DFT results

## clean tungsten (110) surface, inhibitor layer of octylphosphonic acid (bound by OctPO3H2 → PC8H18O3* + ½ H2), 1.48 nm² of surface per supercell
RPBE//r²SCAN+rVV10 results
remark: r2SCAN+rVV10 missed its lab check on layers' densities and losses; its electronic state is in doubt
saturation density of molecules, until sites are exhausted or further molecules bind over 2.0 eV more weakly than the first: 4.7 molecules per nm²

## bare Cu(111), inhibitor layer of butyl(dimethylamino)dimethylsilane (bound by SiMe2(nBu)(NMe2) → SiC8H20N* + ½ H2), 1.48 nm² cell
optB88-vdW//r²SCAN+rVV10 results
remark: r2SCAN+rVV10 missed its lab check on layers' densities and losses
saturation density of molecules, until sites are exhausted or further molecules bind over 0.5 eV more weakly than the first: 1.3 molecules per nm²

## bare Pt(111), inhibitor layer of trimethoxy(propyl)silane (bound by Si(nPr)(OMe)3 → SiC6H15O3* + ½ H2), 1.67 nm² cell
optB88-vdW//r²SCAN+rVV10 results
remark: r2SCAN+rVV10 missed its lab check on layers' densities and losses
saturation density of molecules, until sites are exhausted or further molecules bind over 0.5 eV more weakly than the first: 1.8 molecules per nm²

## a-Si3N4 slab terminated by NH2 (4.3 nm⁻²) and NH (4.3 nm⁻²), inhibitor layer of benzoic acid (bound by PhCOOH + NH2* → C7H5O2* + NH3), 1.16 nm² of surface per supercell
optB88-vdW//r²SCAN+rVV10 results
remark: r2SCAN+rVV10 missed its lab check on layers' densities and losses; one patch of a glass that a learned potential made; the slab has a lower form
saturation density of molecules, until sites are exhausted or further molecules bind over 0.6 eV more weakly than the first: 4.3 molecules per nm²